| Compound | Space group | System | Theory | Remark | Result |
|---|---|---|---|---|---|
| YAl₃N₄ | No. 8 | B_{Al} defect, ordered alloy, Wyckoff position 2a, coordinated by 4 N at an average distance of 1.92 Å | DD-RSH-CAM | this charge state isn't settled | nearest-neighbour B–N distance, charge state +4 1.44 Å; boron displacement from the lattice site in the +4 charge state 0.40 Å; nearest-neighbour B–N distance, charge state +3 1.46 Å; boron displacement from the lattice site in the +3 charge state 0.35 Å; nearest-neighbour B–N distance, charge state +1 1.46 Å; boron displacement from the lattice site in the +1 charge state 0.75 Å |
| ordered Sc₀.₁₂₅Al₀.₈₇₅N | No. 8 | B_{Al} defect, chemically ordered alloy, 4b site, 4 N neighbors, mean bond length 1.89 Å | DFT-r2SCAN | - | nearest-neighbour B–N distance, charge state -1 1.53 Å; boron displacement from the lattice site in the -1 charge state 0.76 Å |
| alpha-Si3N4 | P31c | B on N's site, on the 2a site with 3 Si neighbours at a mean 1.73 Å | DD-RSH-CAM | - | nearest-neighbour B–N distance, charge state +2 1.55 Å; boron displacement from the lattice site in the +2 charge state 0.83 Å; nearest-neighbour B–N distance, charge state +1 1.63 Å; boron displacement from the lattice site in the +1 charge state 0.73 Å; nearest-neighbour B–N distance, charge state 0 1.73 Å; boron displacement from the lattice site in the 0 charge state 0.63 Å |
| ordered Ga₀.₁₂₅Al₀.₈₇₅N | No. 8 | B_{Ga} defect, chemically ordered alloy | DFT-r2SCAN | - | nearest-neighbour B–N distance, charge state +1 1.63 Å; boron displacement from the lattice site in the +1 charge state 0.09 Å; nearest-neighbour B–N distance, charge state 0 1.66 Å; boron displacement from the lattice site in the 0 charge state 0.01 Å |